DFT results

Task: estimate the GGA-PBEsol result for Au3Li (Pm-3m).
Answer: mean density of states in a window of roughly ±0.2 eV centred on E_F 0.305 states/eV per atom, mean Fermi speed 7.339 10⁵ m/s, isotropically averaged Drude plasma energy 6.133 eV and ρ × λ (directional average) 13.19 10⁻¹⁶ Ω m²

Task: estimate the EAM (force field) result for Cu2Al3 (P-3m1) (-1.6% biaxial strain in the (0001) plane).
Answer: lowest ω_opt(Γ) (< 0 if imaginary) 113.2 cm⁻¹

Task: estimate the MACE-MPA-0 (machine-learned potential) result for AlGaIn2Se6 (Cm).
Answer: ΔE_f -0.62 eV atom⁻¹

Task: estimate the BLYP result for AlB2-type B2V (-2% (0001) biaxial strain).
Answer: mean density of states in a window of roughly ±0.2 eV centred on E_F 0.481 states/eV per atom, mean Fermi speed 4.394 10⁵ m/s, strain energy per atom 14.16 meV/atom and average in-plane normal stress (+ tensile, − compressive) -14.22 GPa

Q: What does AM05 give for HfO5W (I4mm)?
A: The conduction-band effective mass is 0.41 m_0.

Q: What does GGA-PBEsol give for galena (PbS) (Fm-3m)?
A: The computed band gap is 0.37 eV.
Experiment gives it a band gap of 0.41 eV (bulk).

Task: estimate the DFT-LDA result for S3SeW2 (Cm).
Answer: computed E_g^dir 1.479 eV

Q: What does SevenNet-0+D3(BJ) (machine-learned potential) give for gamma-InSe (R3m) (uniaxial strain ε = -2% along [0001])?
A: The strain energy per atom is 1.038 meV/atom and the applied uniaxial stress (σ > 0 for tension) is -0.684 GPa.